DFT results

Crystal; Symmetry; Case; Method; Remark; Result
W4MoO12; I4/mmm; -; DFT (r2SCAN); -; "cell parameter a 7.573 Å; c-axis lattice parameter 7.248 Å"
AgGaTe2; R3m; (11-20) surface, 6.7 Å film; DFT (PBEsol); -; valence band maximum below the vacuum level 5.03 eV
ordered ZnS0.25Se0.25Te0.5; Pmm2; neutral vacancy on the S sublattice, relative to the pure elements, supercell of 32 atoms; DFT-LDA; doubtful: it includes the strain energy of another functional's geometry; E_form 4.23 eV
Cd4MnS4Se; I-4; -; MACE-MPA-0 (machine-learned potential); -; "elastic tensor component C44 21.48 GPa; Poisson's ratio (Voigt–Reuss–Hill average) 0.370; longitudinal wave speed cL in a polycrystal 3.885 km s⁻¹; shear sound speed (polycrystalline) 1.766 km s⁻¹; θD^el 199.8 K"